First-principles data

[DFT (r2SCAN)] NiIrO3 (No. 148): ρ = 9.66 g/cm³, decomposition energy (negative if stable) = 127 meV/atom, cohesive energy = 4.95 eV per atom, DOS(EF) = 0.34 per eV per atom
[DFT (r2SCAN)] TlInO2 (No. 46): E_f = -1.29 eV per atom
[DD-r2SCANH with spin-orbit coupling] RbCuTeS3 (P213): Eg^dir − Eg (DD-r2SCANH) = 0.06 eV
[DFT (r2SCAN)] CrB-type manganese monoboride (101): specific surface energy = 2.52 J/m²
[DFT (r2SCAN)] scandium tantalate (100) (No. 119): ionization potential = 7.24 eV
[r2SCAN+rVV10] ScTiH4 (P4/mmm): theoretical band-gap energy = 0.00 eV
[r2SCAN+U] TaVO4 (No. 65): magnetic moment = 0.00 Bohr magnetons per atom
[r2SCAN+rVV10] W2TeSeS2 (No. 8): ρ = 8.51 g/cm³, decomposition energy (negative if stable) = 25 meV/atom, cohesive energy = 5.31 eV per atom